Calculated properties

## MoSi2 (I4/mmm), B trapped at a vacancy of Mo, B next to 4 Si and 3 Mo
r²SCAN results
d_min(B-Si): 1.96 Å
d_min(B-Mo): 2.44 Å
offset of the boron atom from the closest occupied silicon site (perfect-crystal position): 1.66 Å
B displacement from the center of the nearest Mo vacancy: 2.6 Å